Calculated properties

MgAu2ZnGa (space group P3m1) / PET-MAD-S 1.6 (machine-learned potential) / E_f -0.34 eV atom⁻¹
GaAlIn2Te4 (space group P1, No. 1) / DFT-LDA / E_f -0.30 eV atom⁻¹
rubidium tetrafluoroaluminate (RbAlF4) (space group P4/mmm, No. 123) / r2SCAN+SOC / E_f -3.65 eV atom⁻¹
ZnPd2In (space group Fm-3m) / DFT (PBEsol) / E_f -0.52 eV atom⁻¹
MnCd4SeTe4 (space group R3m, No. 160) / r2SCAN meta-GGA (remark: not the ground state) / E_f -0.60 eV atom⁻¹
Cu2Al2SeS3 (space group C2) / r2SCAN meta-GGA / E_f -0.93 eV atom⁻¹
cadmium thiogallate (CdGa2S4) (space group P-42m, No. 111) / N12 / E_f -0.65 eV atom⁻¹
VCdCaO4 (space group Cm, No. 8) / r2SCAN+D3(BJ) (remark: doubtful: it includes the strain energy of another functional's geometry) / E_f -2.29 eV atom⁻¹